RPBE//r²SCAN+rVV10 run on β-ZrF₄(100) with one added ZrF₄ unit, reaction Zr(CH3)* + 3 F* → ZrF3(CH3)(g) at the added Zr atom (originally bonded to 6 F), cell area 1.54 nm² (remark: not checked against measurements) finished: etch product desorption energy = -0.28 eV
r²SCAN+rVV10 run on m-ZrO₂(1̄11) fluorinated to 18.0 F per nm², reaction ZrI4* → Zr vacancy + ZrI4(g) at a top Zr atom (originally bonded to already come out onto the surface, 6.4 Å from its site, and has 6 F), 1.33 nm² cell of a rebuilt version of the surface (remark: not checked against measurements; a state may be metastable; includes a rearrangement of the surface; the surface has many rebuilt forms, and lower ones may exist; the surface is metastable, as it has a lower form) finished: etch product desorption energy = 2.08 eV